r2SCAN gives a Cu_Au center in PdAuO2 [P63/mmc] (substitution level 1/8) a density of states within about 0.4 eV of the Fermi level of 0.565 states/eV per atom. PBEsol predicts that a neutral Pd vacancy in TiPtPd [Pnma] (24-atom cell, from the pure elements) has a formation energy of 1.98 eV.